DFT results

With r2SCAN+rVV10, we obtain for LaTh3N4 (Cmmm) an energy of formation of -1.8 eV/atom.
Calculations on Co3O2F4 (P21/c) with r2SCAN+U yield a largest altermagnetic splitting of 0.20 eV, a mean altermagnetic splitting of 0.036 eV and a lead of the best altermagnetic order over the best other of 12.2 meV per magnetic atom.
Calculations on GaAlTeS2 (Cmc21) with HSE06+D3 yield an energy of formation of -0.8 eV/atom.
Calculations on KHS3 (P21) with DFT-HSE06 yield a calculated band gap of 2.9 eV.